Simulation summary

We ran PBEsol + SOC on Y2Cu2Te [P-6m2, #187] and found that its phonon energy ħω below which 50% of the resistivity ρ(77 K) arises is 10 meV.